At the DFT-r2SCAN level, Ca1 La3 O12 Rh4 (#6) shows a magnetic moment of 0.0 μB/atom.